{"compound": "BeCd6S7", "space_group": "R3m, No. 160", "method": "PBEsol", "calculated band-gap energy [eV]": 1.14}
{"compound": "AlGeO3", "space_group": "P-31m, No. 162", "method": "DD-r²SCANH", "calculated band-gap energy [eV]": 6.44}
{"compound": "GeHf2SiTa2", "space_group": "P4mm, No. 99", "method": "PBEsol", "calculated band-gap energy [eV]": 0.00}
{"compound": "C15b Laves phase Cu4MgSn", "method": "r²SCAN+rVV10", "calculated band-gap energy [eV]": 0.00}
{"compound": "Cu2ZnBr4", "space_group": "P-42m", "system": "at 4.5 GPa", "method": "HISS", "calculated band-gap energy [eV]": 3.55}
{"compound": "S3Sb4SeTe2", "space_group": "R3m, No. 160", "system": "shear strain of +3.6% between the [11-20] and [1-100] directions", "method": "HSE06+D3(BJ)", "calculated band-gap energy [eV]": 0.29}
{"compound": "ordered Mg0.5Zn0.5O", "space_group": "P-3m1, No. 164", "method": "HSE06", "calculated band-gap energy [eV]": 3.72, "observed": "Mg0.5Zn0.5O (alloy): band gap = 4.5 eV (film, metastable solid solution)"}
{"compound": "O2Pt3S4", "space_group": "R3, No. 146", "method": "DD-r²SCANH", "calculated band-gap energy [eV]": 1.46}